Simulation summary

KRb3Ag2Sb2 (Pm) / r²SCAN / average distance between Rb and its 15 nearest neighbours: 4.015 Å / average distance between K and its 15 nearest neighbours: 4.023 Å